* hexagonal HfAl (space group P-6m2): GGA-PBEsol volume 19.1 Å³/atom
* trigonal Y₃GaN₄ (space group P3m1), at 16 GPa: LDA volume 13.8 Å³/atom